Calculated properties

When a Ga atom (bonded to 5 O; 3.65 Å from the defect) at interstitial H (charge +1; as a hydroxyl; nearest metals Zn at 2.3 Å, Zn at 2.5 Å, In at 2.7 Å, Ga at 2.9 Å and Ga at 3.0 Å) in non-crystalline In–Ga–Zn oxide with [In]:[Ga]:[Zn] = 2:2:1 is calculated with HSE06 on r2SCAN geometries (remark: such values missed their lab check; a learned potential made the glass; includes a lasting rearrangement of the glass), the gallium-71 quadrupolar coupling C_Q is -11.0 MHz.
When a Ga atom (bonded to 4 O at 1.78 to 1.89 Å) in non-crystalline Ga₂O₃ (quenched structure 1, no defects) is calculated with LAK on r2SCAN geometries (remark: such values missed their lab check; a learned potential made the glass), the gallium-71 quadrupolar coupling C_Q is -23.9 MHz.